Simulation summary

SiO₂ film on the Si(001) substrate in model 3, Si atom (bonded to 1 H at 1.48 Å and 3 Si at 2.34 to 2.35 Å; bonded to the added H; 5.0 Å into the Si from the interface) at a Si vacancy with added 4 H (charge 0; 3.4 Å into the Si from the interface) in a stack by HSE06 ΔSCF (remark: atoms' shifts narrowly missed their lab check; one small model of the interface; the frozen core made Si's shifts 12% too large in test molecules) -> core-level Si 2p binding-energy shift (relative to the same atom without the defect) -0.11 eV
Hf₀.₅Zr₀.₅O₂ on SiO₂ (both amorphous), Si atom (bonded to 3 O at 1.53 to 1.55 Å; 2.0 Å from the defect's centre; 3.5 Å into the amorphous SiO2 from the interface) at an O vacancy (charge +2; 3.1 Å into the amorphous SiO2 from the interface) in a stack by r2SCAN ΔSCF on HSE06 geometries (remark: atoms' shifts narrowly missed their lab check; one small model of the interface; includes a wider rearrangement of the stack; a final state kept from drawing electrons into an empty level; the frozen core made Si's shifts 12% too large in test molecules) -> core-level Si 2p binding-energy shift (relative to the mean line inside the amorphous SiO2 without the defect) 2.14 eV
SiO2 on 4H-SiC(1-100), Si atom (bonded to 4 O at 1.59 to 1.77 Å; 3.9 Å from the defect's centre; 3.0 Å into the amorphous SiO2 from the interface) at an O vacancy (charge +2; 4.6 Å into the amorphous SiO2 from the interface) in a stack by PBEsol ΔSCF on HSE06 geometries (remark: atoms' shifts narrowly missed their lab check; one small model of the interface; atoms move off their sites; the frozen core made Si's shifts 12% too large in test molecules; includes this model's interface dipole; not converged with the cell's size) -> core-level Si 2p binding-energy shift (relative to the mean line inside the 4H-SiC without the defect) 3.55 eV, initial-state part of the Si 2p shift (relative to the mean line inside the 4H-SiC without the defect) 2.30 eV